We ran r²SCAN+rVV10 on HgCdSe2 (R3m) and found that its average self-force constant of Hg is 67 N/m, its average self-force constant of Cd is 87 N/m and its average self-force constant of Se is 113 N/m.